According to r2SCAN with HSE06 band edges, CoSi on Si(001), with segregated Be (remark: this method failed its lab check) has an n-type barrier height of 0.48 eV and a p-type barrier height of 0.64 eV.
At the r2SCAN with HSE06 band edges level, the Pt3W/amorphous HfO2 interface (remark: a learned potential made the glass; doubtful) shows a p-type barrier height of 3.26 eV.